Within DFT-r2SCAN, tetragonal CoCsO₂ [I-42d] is found to have a D_calc of 5.24 g cm⁻³, an E_hull (compound itself excluded from the hull) of 34 meV per atom and a cohesion energy of 4.19 eV atom⁻¹.
Within r²SCAN+U, KCoF4 [Cmcm] is found to have a D_calc of 3.26 g cm⁻³ and an E_hull (compound itself excluded from the hull) of 9 meV per atom.
tetragonal V₂ThCoO₈ [I-4m2] was studied in r²SCAN+U, where its D_calc equals 5.40 g cm⁻³ and its E_hull (compound itself excluded from the hull) equals 56 meV per atom.
Within DFT-r2SCAN, orthorhombic Zr₅Sr₂Ba₂O₁₄ [Cmmm] is found to have a D_calc of 5.65 g cm⁻³ and a cohesion energy of 6.86 eV atom⁻¹.
trigonal MgCu₂S₂ [P-3m1] was studied in r²SCAN+rVV10, where its D_calc equals 4.69 g cm⁻³, its E_hull (compound itself excluded from the hull) equals 61 meV per atom and its cohesion energy equals 4.00 eV atom⁻¹.
Within DFT-r2SCAN, hexagonal Laves phase Mn2Co3Ge [P63/mmc] is found to have a D_calc of 7.77 g cm⁻³, a cohesion energy of 4.25 eV atom⁻¹ and a D(EF) of 0.72 per eV per atom.
Within DFT-PBEsol, triclinic Nb₃Hf₄Lu₃O₂₀ [P-1] is found to have a D_calc of 8.91 g cm⁻³.
tetragonal GaCo₅Fe₂ [I4/mmm] was studied in DFT-PBE, where its D_calc equals 8.56 g cm⁻³, its E_hull (compound itself excluded from the hull) equals 59 meV per atom, its cohesion energy equals 4.76 eV atom⁻¹ and its D(EF) equals 0.85 per eV per atom.
Experimentally, CdTlF3 (Pm-3m) has a density of 7.309 g/cm³ (perovskite (cubic), 298 K, X-ray). CdTlF₃ fluoroperovskite [Pm-3m] was studied in r²SCAN+rVV10, where its D_calc equals 7.37 g cm⁻³, its E_hull (compound itself excluded from the hull) equals 10 meV per atom and its cohesion energy equals 3.54 eV atom⁻¹.
As measured, TiZnO3 (R-3) has a density of 5.12 g/cm³ (298 K). ilmenite-type TiZnO₃ [R-3] was studied in r²SCAN+rVV10, where its D_calc equals 5.24 g cm⁻³, its E_hull (compound itself excluded from the hull) equals -4 meV per atom and its cohesion energy equals 5.74 eV atom⁻¹.
Measurements on NiNaO2 (C2/m) find a density of 4.72 g/cm³ (monoclinic low-temperature form). O'3-NiNaO₂ was studied in DFT-r2SCAN, where its D_calc equals 4.83 g cm⁻³ and its cohesion energy equals 4.26 eV atom⁻¹.
Within DFT-r2SCAN, FeCoP2 [Pmc21] is found to have a D_calc of 6.57 g cm⁻³, an E_hull (compound itself excluded from the hull) of 5 meV per atom, a cohesion energy of 4.52 eV atom⁻¹ and a D(EF) of 0.26 per eV per atom.
Within DFT-PBE, rhombohedral AlW₄ [R-3m] is found to have a D_calc of 15.94 g cm⁻³, a cohesion energy of 7.40 eV atom⁻¹ and a D(EF) of 0.50 per eV per atom.
rhombohedral Ra₂TiO₆Te [R3m] was studied in DFT-r2SCAN, where its D_calc equals 7.53 g cm⁻³, its E_hull (compound itself excluded from the hull) equals 77 meV per atom and its cohesion energy equals 5.28 eV atom⁻¹.
HfWIr2Si2 [Pmn21] was studied in DFT-r2SCAN, where its D_calc equals 15.03 g cm⁻³, its E_hull (compound itself excluded from the hull) equals 31 meV per atom, its cohesion energy equals 7.11 eV atom⁻¹ and its D(EF) equals 0.27 per eV per atom.
tetragonal Be₂Co₄NbSi₂ [I4/mmm] was studied in DFT-r2SCAN, where its D_calc equals 7.07 g cm⁻³, its cohesion energy equals 5.18 eV atom⁻¹ and its D(EF) equals 0.324 per eV per atom.
PuNi3-type Fe₃Th was studied in DFT-r2SCAN, where its D_calc equals 10.13 g cm⁻³, its E_hull (compound itself excluded from the hull) equals 54 meV per atom, its cohesion energy equals 4.93 eV atom⁻¹ and its D(EF) equals 0.91 per eV per atom.
Within DFT-r2SCAN, CaLa4MgAg4 [P4/m] is found to have a D_calc of 6.00 g cm⁻³, an E_hull (compound itself excluded from the hull) of -7 meV per atom, a cohesion energy of 3.36 eV atom⁻¹ and a D(EF) of 0.89 per eV per atom.
Experimentally, Mn2O3 (bixbyite, Tl2O3 type, Ia-3) has a density of 5.032 g/cm³ (298 K, X-ray density). Within r²SCAN+U, orthorhombic Mn₂O₃ [Pbcn] is found to have a D_calc of 5.22 g cm⁻³.
NaScSe2 [P21/m] was studied in DFT-r2SCAN, where its D_calc equals 4.09 g cm⁻³, its E_hull (compound itself excluded from the hull) equals 22 meV per atom and its cohesion energy equals 4.36 eV atom⁻¹.
Within DFT-r2SCAN, cubic Pb₆Rh₇Gd₄ [Im-3m] is found to have a D_calc of 12.15 g cm⁻³, an E_hull (compound itself excluded from the hull) of -8 meV per atom, a cohesion energy of 4.74 eV atom⁻¹ and a D(EF) of 0.50 per eV per atom.
monoclinic V₂AgKO₆ [C2/c] was studied in DFT-r2SCAN, where its D_calc equals 3.81 g cm⁻³, its E_hull (compound itself excluded from the hull) equals -9 meV per atom and its cohesion energy equals 5.22 eV atom⁻¹.
cubic NpKO₃ [Pm-3m] was studied in DFT-r2SCAN, where its D_calc equals 6.87 g cm⁻³ and its cohesion energy equals 5.72 eV atom⁻¹.
tetragonal Mn₄Ti₄H [P4/mmm] (treated as non-magnetic) was studied in DFT-r2SCAN, where its D_calc equals 6.45 g cm⁻³, its cohesion energy equals 3.86 eV atom⁻¹ and its D(EF) equals 0.804 per eV per atom.
rhombohedral Hf₂AsTe [R3m] was studied in DFT-r2SCAN, where its D_calc equals 10.66 g cm⁻³, its E_hull (compound itself excluded from the hull) equals 168 meV per atom, its cohesion energy equals 5.31 eV atom⁻¹ and its D(EF) equals 0.62 per eV per atom.
Within DFT-r2SCAN, trigonal CsAlS₂O₈ [P-3] is found to have a D_calc of 3.33 g cm⁻³, an E_hull (compound itself excluded from the hull) of -40 meV per atom and a cohesion energy of 4.81 eV atom⁻¹.
Within DFT-PBE, cubic AlRhVTi [F-43m] is found to have a D_calc of 6.45 g cm⁻³ and a cohesion energy of 5.55 eV atom⁻¹.
Within DFT-r2SCAN, L12 Tl₃La [Pm-3m] is found to have a D_calc of 10.86 g cm⁻³, an E_hull (compound itself excluded from the hull) of -66 meV per atom, a cohesion energy of 2.97 eV atom⁻¹ and a D(EF) of 0.54 per eV per atom.
Within DFT-PBE, tetragonal Os₅VZr₄ [P4/m] is found to have a D_calc of 13.43 g cm⁻³, an E_hull (compound itself excluded from the hull) of 74 meV per atom, a cohesion energy of 7.64 eV atom⁻¹ and a D(EF) of 0.42 per eV per atom.
monoclinic WFeHg₂O₆ [C2/m] was studied in r²SCAN+U, where its D_calc equals 7.01 g cm⁻³ and its E_hull (compound itself excluded from the hull) equals 105 meV per atom.
Within DFT-r2SCAN, tetragonal Co₄BaGe₄ [I4/m] (treated as non-magnetic) is found to have a D_calc of 7.63 g cm⁻³, a cohesion energy of 4.18 eV atom⁻¹ and a D(EF) of 0.612 per eV per atom.
tetragonal Au₄Pd₃Tb [P-42m] was studied in DFT-r2SCAN, where its D_calc equals 15.13 g cm⁻³ and its D(EF) equals 0.295 per eV per atom.